{"compound": "CeAs2O6F2", "space_group": "P-3m1", "method": "HSE", "calculated least direct gap [eV]": 3.60, "calculated band gap with spin-orbit coupling [eV]": 3.47}
{"compound": "Mg4RuPtGe2", "space_group": "P-6m2", "method": "r²SCAN", "field gradient Vzz (Ru) [×10²¹ V/m²]": -8.30, "field gradient's asymmetry (Ru)": 0.00, "quadrupole coupling size (Ru) [MHz]": 92.3, "highest NQR line (Ru) [MHz]": 27.7}
{"compound": "Gd3ZnAlS7", "space_group": "P63", "method": "r²SCAN", "calculated least direct gap slope with log volume [eV]": -1.11, "log moment slope with log volume": 0.01, "hydrostatic bulk modulus [GPa]": 57.0}
{"compound": "AgCu7F12", "space_group": "Im-3", "method": "r²SCAN", "magnetisation [T]": 0.20, "spin polarisation at Fermi level [%]": -100}